DFT results

Q: What does r2SCAN+D3(BJ) give for In$_{7}$GaSe$_{4}$S$_{4}$ (No. 156) (-3% biaxial strain in the (0001) plane)?
A: The hole effective mass (harmonic mean over directions) is 0.436 m_e, the strain energy is 15.96 meV/atom and the average in-plane normal stress (+ tensile, − compressive) is -3.222 GPa.

Q: What does HSE06+D3(BJ) give for WHfS$_{2}$Te$_{2}$ (No. 164) (-1.5% biaxial strain in the (0001) plane, other dimensions held)?
A: The average DOS within approximately ±0.4 eV of the Fermi level is 0.331 states/eV per atom.

Q: What does PBEsol give for the Ru-Ag-Co compound Ru$_{3}$AgCo$_{3}$ (No. 160)?
A: The V/N is 12.6 Å3/atom.

Task: estimate the rVV10 result for the Ta-Mn-Cu compound TaMnCu$_{6}$ (No. 123) (remark: doubtful: the cell is unstable against strain in DFT).
Answer: elastic modulus C$_{11}$ 134.0 GPa, elastic modulus C$_{12}$ 153.1 GPa, elastic modulus C$_{13}$ 111.0 GPa, elastic modulus C$_{33}$ 210.0 GPa and elastic modulus C$_{44}$ 77.94 GPa

Q: What does r²SCAN give for the strontium bismuth niobium oxide Sr$_{2}$BiNbO$_{6}$ (No. 12)?
A: The V/N is 14.8 Å3/atom.

Task: estimate the rVV10 result for C$_{22}$H$_{18}$N$_{4}$O$_{6}$S$_{2}$ (No. 14) (+1% uniaxial strain along [100]).
Answer: theoretical bandgap 1.35 eV

Q: What does r²SCAN give for the Co-Pt-Ni compound Co$_{2}$Pt$_{2}$Ni$_{3}$ (No. 12) (remark: without LO-TO splitting)?
A: The maximum zone-center phonon frequency (no LO-TO splitting) is 254 cm⁻¹.

Q: What does GFN1-xTB (tight binding) give for Si$_{2}$CN$_{4}$ (No. 41) (-1% uniaxial strain along [010])?
A: The V/N is 14.3 Å3/atom.

Q: What does RPA@r2SCAN give for the Ti-Ru compound TiRu$_{7}$ (No. 225)?
A: The formation enthalpy is -0.07 eV atom⁻¹.

Task: estimate the PET-OMAD-S (machine-learned potential) result for PbSnSTe (P21/m).
Answer: V/N 28.3 Å3/atom

Task: estimate the r²SCAN result for LiBiOSe (No. 129).
Answer: V/N 17.8 Å3/atom

Task: estimate the GLLB-SC result for ZrSiC$_{2}$ (No. 186).
Answer: m$_{e}$* 0.53 m_e

Task: estimate the HSE06 result for the Gd-Au-Li compound GdAu$_{2}$Li (No. 225).
Answer: theoretical bandgap 0.00 eV

Task: estimate the SG4 result for Li$_{2}$CdSiSe$_{2}$Te$_{2}$ (No. 42).
Answer: Debye temperature Θ$_{D}$ from the average sound velocity 180.4 K

Q: What does AM05 give for Bi$_{3}$O$_{4}$At (No. 123)?
A: The theoretical bandgap is 0.51 eV.

Task: estimate the r²SCAN result for the barium lead tin oxide BaPbSn$_{2}$O$_{6}$ (No. 123).
Answer: V/N 13.9 Å3/atom

Task: estimate the HSE12s result for In2HfBr2I4 (C2/m) (+3% biaxial strain in the (100) plane, other dimensions held).
Answer: theoretical bandgap 2.82 eV

Q: What does HSE06 give for the La-Au-Zn-Bi compound LaAuZnBi$_{2}$ (No. 156)?
A: The average DOS within approximately ±0.2 eV of the Fermi level is 0.024 states/eV per atom.

Q: What does LDA give for 87R-SiC (R3m)?
A: The theoretical bandgap is 2.02 eV.
In experiments on SiC (4H, P63mc), the band gap is 3.26 eV (indirect).

Q: What does PBEsol give for Ge$_{5}$C$_{7}$ (No. 8) (-3.6% biaxial strain in the (001) plane, other dimensions held)?
A: The average DOS within approximately ±0.4 eV of the Fermi level is 0.204 states/eV per atom and the average in-plane normal stress (+ tensile, − compressive) is -17.59 GPa.

Q: What does r²SCAN give for the Sn-Cu-Ni compound Sn$_{3}$CuNi$_{2}$ (No. 167)?
A: The formation enthalpy is -0.14 eV atom⁻¹.

Q: What does vdW-DF-C09 give for the strontium yttrium fluoride SrY$_{2}$F$_{8}$ (No. 123)?
A: The theoretical bandgap is 6.82 eV.

Q: What does PBEsol give for the cesium hafnium iodide CsHfI$_{3}$ (No. 194)?
A: The formation enthalpy is -1.15 eV atom⁻¹.

Q: What does SevenNet-0+D3(BJ) (machine-learned potential) give for Si$_{2}$H$_{2}$Cl$_{4}$ (No. 14) (at 4 GPa)?
A: The V/N is 17.8 Å3/atom.